Computed values

At the r²SCAN+SOC level, neutral tantalum on the niobium site (Ta_Nb) (site 2 of 5) in TaNb14Sn (P4/mmm) (32-atom simulation cell) shows a near-Fermi-level density of states (DOS, window half-width ≈ 0.4 eV) of 1.095 states/eV per atom. According to DFT-PBEsol, antimony on the sulfur site (Sb_S) (next to 3 Sn) in VSn3S8 (R-3m) (1-in-16 replacement) has a unit cell dimension a of 7.295 Å, a c lattice constant of 18.05 Å, a ⟨d⟩ from the doped site to its 3 NNs of 2.562 Å and a per-atom volume change ΔV/V_0 of 4.491 %. At the r²SCAN+D3(BJ)-ATM level, the (010) surface of Cu2SiS3 (Fdd2) (11.0 Å film) (remark: doubtful: it includes the strain energy of another functional's geometry) shows a surface energy of 0.62 J/m². According to DFT-PBEsol, a neutral Cu vacancy in Pt4PdCu4 (I4/mmm) (27-atom cell) has a near-Fermi-level density of states (DOS, window half-width ≈ 0.4 eV) of 0.869 states/eV per atom. At the r²SCAN+D3(BJ) level, YSc4 (C2/m) shows a near-Fermi-level density of states (DOS, window half-width ≈ 0.4 eV) of 1.724 states/eV per atom. At the hybrid DFT (HSE06) level, the (010) ordered AlP0.2As0.2Sb0.6 surface (Imm2) (4.2 Å thick) shows a VBM depth below vacuum of 5.33 eV. At the rev-vdW-DF2 level, the (100) Pd5Au7 surface (C2/m) (12.8 Å thick) shows a near-Fermi-level density of states (DOS, window half-width ≈ 0.2 eV) of 0.625 states/eV per atom. According to DFT (r2SCAN), the (001) surface of RhBiSe (P213) (12.6 Å film) has a mean NN distance of 2.536 Å, a vertical distance between the film's topmost and bottommost nuclei of 11.14 Å and a smallest interatomic separation of 2.374 Å.